Simulation summary

DFT (PBEsol) predicts that Ru2Si in Pnma has a mass density of 9.906 g/cm^3, an average nearest-neighbor distance ⟨d$_{NN}$⟩ of 2.438 Å, a cell length a of 5.235 Å, a cell length b of 3.994 Å, a unit-cell edge length c of 7.383 Å and an average nearest-neighbor distance at the 13-coordinate Ru site of 2.689 Å. When it is measured, the density is 9.75 g/cm³ (orthorhombic). DFT (PBEsol) predicts that fluorite-type cobalt disilicide (-2% biaxial strain in the (001) plane) has a mass density of 5.173 g/cm^3, an average nearest-neighbor distance ⟨d$_{NN}$⟩ of 2.290 Å, a minimum first-shell distance around Si of 2.290 Å, a distance from silicon to the furthest atom in its first coordination sphere of 2.290 Å and an ε$_{zz}$ (z normal to the (001) plane) of 2.614 %. In experiments on unstrained CoSi2 (fluorite, Fm-3m), the density is 4.94 g/cm³ (pycnometry). DFT (PBEsol) predicts that Li$_2$Co$_3$TaO$_8$ in R$\bar{3}$m, rhombohedral has a mass density of 6.225 g/cm^3, an average nearest-neighbor distance ⟨d$_{NN}$⟩ of 1.907 Å, a cell length a of 5.770 Å, a unit-cell edge length c of 13.87 Å and an average nearest-neighbor distance at the 6-coordinate Ta site of 1.995 Å. DFT (PBE) gives cubic strontium titanate in Pm$\bar{3}$m, cubic a mass density of 4.988 g/cm^3, an average nearest-neighbor distance ⟨d$_{NN}$⟩ of 2.132 Å, a cell length a of 3.938 Å and a minimum distance from Ti to any other atom of 1.969 Å. In experiments on SrTiO3 (Pm-3m), the density is 5.11 g/cm³ (cubic) and a = 3.91 Å (single crystal, 298 K, (110)-oriented substrate, X-ray diffraction). PBE+D3(BJ) predicts that PbTiCl$_6$ in R3, rhombohedral has a mass density of 3.546 g/cm^3, an average nearest-neighbor distance ⟨d$_{NN}$⟩ of 2.415 Å, a cell length a of 6.791 Å, a unit-cell edge length c of 16.46 Å and an average first-shell bond length around the Cl site of 2.357 Å. DFT (PBE) gives Hf$_2$GeSiO$_8$ in Cmm2, orthorhombic a mass density of 7.546 g/cm^3, an average nearest-neighbor distance ⟨d$_{NN}$⟩ of 1.887 Å, a cell length a of 6.488 Å, a cell length b of 6.532 Å, a unit-cell edge length c of 6.082 Å and an average nearest-neighbor distance at the 6-coordinate Hf site of 2.077 Å. DFT (PBEsol) predicts that vanadium monoxide in Cmcm, orthorhombic has a mass density of 6.537 g/cm^3, an average nearest-neighbor distance ⟨d$_{NN}$⟩ of 2.073 Å, a cell length a of 2.650 Å, a cell length b of 4.577 Å, a unit-cell edge length c of 5.609 Å and an average nearest-neighbor distance at the 6-coordinate O site of 2.074 Å. As measured, VO (Fm-3m) has a density of 5.76 g/cm³ (288 to 298 K). DFT (PBE) gives Fe9Pt2Ni in P4/mmm a mass density of 10.44 g/cm^3 and an average nearest-neighbor distance ⟨d$_{NN}$⟩ of 2.528 Å.